Calculated properties

crystal & method & remark & log10 of the rate constant for desorption in s⁻¹ at 200 °C & log10 of the rate constant for desorption in s⁻¹ at 300 °C & log10 of the rate constant for desorption in s⁻¹ at 400 °C \\
\hline
CH3CH2CH3 adsorbed on Sc/Si-terminated ScSi(010) (axes c < a < b) & detailed balance with unit sticking on rev-vdW-DF2 & this method missed its lab check on binding energies; the program warned about an electronic state & 11.3 & 12.1 & 12.6 \\